Computed values

| compound | space group | case | functional | result |
|---|---|---|---|---|
| La | #229 | - | PBE+D3(BJ)+SOC | electronic density of states near the Fermi level (within about 0.2 eV) 2.949 states/eV per atom; Fermi-surface average of v_F 2.741 10⁵ m/s |
| ZnSnF6 | Pm | -1.5% biaxial strain in the (100) plane | DFT (PBE) | a 4.213 Å; lattice parameter b 5.602 Å; length of lattice vector c 4.974 Å; D_calc 4.619 g cm⁻³; average nearest-neighbor distance ⟨d_NN⟩ 1.949 Å; d_min(Zn–first shell) 1.839 Å |
| CuAu-ordered In0.5Ga0.5Sb | - | - | vdW-DF2 | average volume per atom 37.1 Å^3/atom |
| intermetallic NbW6 | #12 | - | GFN1-xTB (tight binding) | wavenumber of the lowest-lying optical phonon at the Brillouin zone centre (negative if imaginary) 86.30 1/cm |
| ordered Cd0.5Hg0.5Se | #156 | - | r²SCAN+rVV10 | average volume per atom 28.9 Å^3/atom |
| Li4Cd2CS2 | #123 | at 1.5 GPa | DFT (PBE) | calculated bandgap energy 0.00 eV |
| Al3B5N8 | C2 | +3% biaxial strain in the (100) plane | HSE06@PBE | calculated minimum direct band gap 4.242 eV |
| Mg2NbGeO6 | #146 | - | MACE-MPA-0 (machine-learned potential) | formation enthalpy -2.44 eV per atom |
| NaBaLaTeO6 | #216 | - | SevenNet-l3i5 (machine-learned potential) | wavenumber of the lowest-lying optical phonon at the Brillouin zone centre (negative if imaginary) -208.0 1/cm |
| L12 Fe3Ga | - | -1.6% uniaxial strain along [001] | DFT (PBE) | net magnetization 1.75 Bohr magnetons per atom |
| SiGe5N8 | Pm | +2.4% uniaxial strain along [010] | DFT (PBE) | CBM effective mass 0.27 m_0 |
| Ru2CoPdSi8 (ruthenium cobalt palladium silicide) | #99 | - | DFT (PBE) | D_calc 5.537 g cm⁻³; average nearest-neighbor distance ⟨d_NN⟩ 2.402 Å; a 3.821 Å; length of lattice vector c 12.16 Å; average nearest-neighbor distance at the 8-coordinate Pd site 2.525 Å |
| ScInO3 (scandium indium oxide) | #221 | - | MACE-MPA-0 (machine-learned potential) | average volume per atom 13.7 Å^3/atom |
| TiGe2O6 | #21 | at 7.5 GPa | DFT (PBEsol) | average volume per atom 16.2 Å^3/atom |
| ordered In0.75Ga0.25Se | #97 | -2.4% biaxial strain in the (110) plane | DFT (PBE) | average volume per atom 27.3 Å^3/atom |
| Mg3Se2S | #44 | - | DFT (PBE) | average volume per atom 25.5 Å^3/atom |